Computed values

| formula | system | method | remark | result |
|---|---|---|---|---|
| H4P2O7(aq) ⇌ H⁺(aq) + H3P2O7⁻(aq) | ligand, in any protonation state: pyrophosphate | ωB97M-V/C-PCM//B3LYP-D4 with no outer waters and a literature proton hydration energy | the same calculation in ωB97M-V/SMD missed its lab check | −log₁₀ Ka (T = 25 °C) -1.5 |
| aqueous deprotonation with ligand loss [In(C6H6O7)(H2O)4]⁺ → [In(C6H5O7)(H2O)3] + H2O + H⁺ | ligand, in any protonation state: citrate | ωB97M-V/C-PCM//B3LYP-D4 with no outer waters and a literature proton hydration energy | the same calculation in ωB97M-V/SMD missed its lab check | −log₁₀ Ka (T = 25 °C) -4.3 |
| formation of [AsO3(HO2)]²⁻(aq) and H⁺(aq) from [AsO2(HO2)(OH)]⁻(aq) | ligand, in any protonation state: peroxide | ωB97M-V/C-PCM//B3LYP-D4 with no outer waters and a literature proton hydration energy | the same calculation in ωB97M-V/SMD missed its lab check | −log₁₀ Ka (T = 25 °C) 14.2 |
| formation of neutral [CaF(OH)(H2O)6] and H⁺ from the [CaF(H2O)7]⁺ cation in water | - | LC-ωPBE-D3(BJ)/SMD//B3LYP-D4 with no outer waters and a literature proton hydration energy | the same calculation in ωB97M-V/SMD missed its lab check; the method's mean absolute error on like measurements is 4.1 log units | −log₁₀ Ka (T = 25 °C) 18.3 |
| C6H5NO2(aq) ⇌ H⁺(aq) + C6H4NO2⁻(aq) | ligand, in any protonation state: picolinate | ωB97M-V/C-PCM//B3LYP-D4 with no outer waters and a literature proton hydration energy | the same calculation in ωB97M-V/SMD missed its lab check | −log₁₀ Ka (T = 25 °C) 6.8 |
| formation of neutral [Ru(HO2)2(OH)(H2O)3] and H⁺ from the [Ru(HO2)2(H2O)4]⁺ cation in water | ligand, in any protonation state: peroxide | ωB97M-V/C-PCM//B3LYP-D4 with no outer waters and a literature proton hydration energy | the same calculation in ωB97M-V/SMD missed its lab check | −log₁₀ Ka (T = 25 °C) 6.1 |
| the aqueous equilibrium [MoO2(C2HO4)2(H2O)2] ⇌ [MoO2(C2H2O4)(C2O4)(OH)]⁻ + H2O + H⁺ | ligand, in any protonation state: oxalate | ωB97M-V/SMD//B3LYP-D4 with no outer waters and a literature proton hydration energy | this method missed its lab check; the method's mean absolute error on like measurements is 4.1 log units | −log₁₀ Ka (T = 25 °C) -10.6; standard Gibbs free energy change for the reaction at 25 °C -60.7 kJ/mol |
| H⁺ release from [Co(C3H4N2)(H2O)5]³⁺ to form [Co(C3H3N2)(H2O)5]²⁺ in aqueous solution | ligand, in any protonation state: imidazole | LC-ωPBE-D3(BJ)/SMD//B3LYP-D4 with no outer waters and a literature proton hydration energy | the same calculation in ωB97M-V/SMD missed its lab check; the method's mean absolute error on like measurements is 4.1 log units; a ligand is largely a radical, so the oxidation state is only formal; a species may have a lower form | −log₁₀ Ka (T = 25 °C) -4.3 |